Calculated properties

Formula & Case & Method & Remark & Result \\
\hline
stack of two WSSe monolayers with opposing dipoles (S-W-Se/Se-W-S) in the AbA BcB arrangement & vertical pressure Pz = 8 GPa, site labels in bottom-up order, uppercase anions & rev-vdW-DF2 & not checked against measurements; sensitive to the choice of valence shells & vertical distance between the nearest atomic planes of adjacent layers 2.716 Å \\
BP on MoSSe (Se-Mo-S from the bottom) in AbA Ba stacking & site order bottom to top, uppercase = anion, coherently strained layers & LDA & not checked against measurements & vertical distance between the nearest atomic planes of adjacent layers 3.336 Å; electrostatic potential offset between vacuum plateaus (top minus bottom) -572.7 mV; ω_shear (rigid layers) 13.5 cm^-1; out-of-plane rigid-layer mode frequency 52.3 cm^-1 \\
bilayer of SnSSe (Se-Sn-S from the bottom) on SnSSe (S-Sn-Se from the bottom) in AbC AbC stacking & stacking sequence read from the bottom up, capital letters denote anions & rev-vdW-DF2 & not checked against measurements; sensitive to the choice of valence shells & vertical distance between the nearest atomic planes of adjacent layers 3.008 Å \\
bilayer of GaSe-type Ga2SeTe (Te-Ga-Ga-Se from the bottom) on SnSe2 in AbC AbbA stacking & site order bottom to top, uppercase = anion, coherently strained layers & LDA & not checked against measurements; rough, as the gap is nearly or fully closed & vertical distance between the nearest atomic planes of adjacent layers 2.987 Å; electrostatic potential offset between vacuum plateaus (top minus bottom) 117.3 mV; ω_shear (rigid layers) 18.3 cm^-1; out-of-plane rigid-layer mode frequency 25.9 cm^-1 \\